Compound	Symmetry	System	Method	Result
Ga3Al2P3As2	Cm	Sn substituting for Al (next to 1 As and 3 P), 1 in 6	r²SCAN	cell parameter a 13.02 angstrom; unit cell dimension b 3.967 angstrom; unit-cell parameter c 9.643 angstrom; average distance from the dopant site to its 4 nearest neighbors 2.571 angstrom; ΔV_atom/V_atom 1.849 %
GaIn2As3	P3m1	-	GGA-PBEsol	cell parameter a 4.208 angstrom; unit-cell parameter c 10.33 angstrom